monoclinic PbCdBr2I2 (space group C2/m, monoclinic), 2D form, 2L by HSE06+D3(BJ) (remark: doubtful) → mean electron effective mass 0.37 electron masses
GaAlS3 (space group Pnma), (010) surface, 3.6 Å film by HSE06 → mean distance to the nearest neighbour 2.212 Å, distance between the film's outermost nuclei 3.176 Å, shortest distance between two atoms 2.194 Å